{"compound": "clean (111) surface of iridium", "system": "surface Ir atom (bonded to 9 Ir, and to Xe of the adsorbate; level with the adsorbate-free surface's top heavy atom) beside reacted XeF2 (split into Xe (on Ir) and 2 × F (on Ir)), adsorbed at a surface density of 0.98 × 10¹⁴ per cm²", "method": "RPBE ΔSCF on r2SCAN+rVV10 geometries", "remark": "its lab check passed, but had no case like this; other products may be lower", "core-level Ir 4f7/2 binding energy (from the Fermi level, calibrated to one measured line) [eV]": 60.36, "core-level Ir 4f7/2 binding-energy shift (relative to the substrate's own line) [eV]": -0.45}